Computed values

Q: What does r2SCAN meta-GGA give for Cl substituting for Co at the Σ9 (221)[1-10] symmetric tilt grain boundary in fluorite CoSi2 (boundary loaded with 2.36 solute atoms per nm²) (remark: the solute changed the boundary's structure)?
A: The closest Cl-Si approach is 2.33 Å, the Bader charge on the chlorine solute is -0.83 e and the change in grain boundary normal expansion with respect to the clean boundary is 0.29 Å.